DFT results

## Ge2Si3 (P-1, No. 2), In_Ge (next to 2 Ge and 2 Si), site fraction 1/16
PBEsol results
remark: doubtful: it includes the strain energy of another functional's geometry
substitution energy: 0.8 eV

## MoReS3Se (P3m1, No. 156), Sb_Se, -3% biaxial strain in the (0001) plane, 1/4 doping
PBE+D3(BJ) results
substitution energy: 0.2 eV

## YScGaN3 (P3m1), O substituting for N (next to 3 Ga and 3 Y), under -3% of biaxial strain in the (0001) plane, 1 in 12
PBEsol results
remark: doubtful: it includes the strain energy of another functional's geometry
substitution energy: -2.9 eV

## alpha-trisilicon tetranitride, C_N (site 4 of 4), site fraction 1/16
PBE results
remark: doubtful: it includes the strain energy of another functional's geometry
substitution energy: 3.6 eV

## half-Heusler TaRuSb, Ir_Ru, site fraction 1/8
r2SCAN results
remark: doubtful
substitution energy: 0.4 eV

## ScGaGeSiO7 (P1, No. 1), Sn_Ge, site fraction 1/4
MACE-MPA-0 (machine-learned potential) results
substitution energy: 0.6 eV

## ScZnAlO4 (R3m), Cu substituting for Zn, 1 in 4
PET-OMat-S+D3(BJ) (machine-learned potential) results
substitution energy: 2.7 eV

## bcc elemental iron (Im-3m, No. 229), Mo_Fe, site fraction 1/32
MACE-MPA-0 (machine-learned potential) results
substitution energy: 0.2 eV

## CoNiSi4 (P4/mmm, No. 123), Fe_Co, site fraction 1/4
LDA results
remark: doubtful: it includes the strain energy of another functional's geometry
substitution energy: 0.3 eV

## Hf2GeSiO8 (I-4, No. 82), Zr_Hf (site 1 of 2), site fraction 1/4
PBE results
remark: doubtful
substitution energy: 0.0 eV

## WMoSe3Te (P3m1, No. 156), As_Te (next to 3 Mo), site fraction 1/6
r2SCAN+rVV10 results
remark: doubtful: it includes the strain energy of another functional's geometry
substitution energy: 0.7 eV

## 211 MAX phase vanadium aluminium carbide, Sn_Al, site fraction 1/8
PET-MAD-S 1.6 (machine-learned potential) results
substitution energy: 0.7 eV

## orthorhombic chromium monoboride, Cu_Cr, site fraction 1/12
AM05 results
remark: doubtful: it includes the strain energy of another functional's geometry
substitution energy: 1.9 eV

## NaLiNb2O6 (R3, No. 146), Pb_Li, site fraction 1/4
PBEsol results
remark: doubtful
substitution energy: 2.9 eV

## Ba2NbTiO6 (P4/mmm), Y substituting for Ba, 1 in 6
SevenNet-l3i5 (machine-learned potential) results
substitution energy: 0.3 eV

## SrHfSb2 (R-3m), Ge substituting for Sb, 1 in 14
SevenNet-0 (machine-learned potential) results
substitution energy: 0.5 eV